Simulation summary

We ran WC on orthorhombic Nb2TaN3 in Immm (at a pressure of 1.5 GPa) and found that its DOS near EF (about ±0.2 eV) is 0.462 states/eV per atom.
When tetragonal Mo3Ta5 in P4/mmm is calculated with OFR2, the DOS near EF (about ±0.2 eV) is 0.931 states/eV per atom.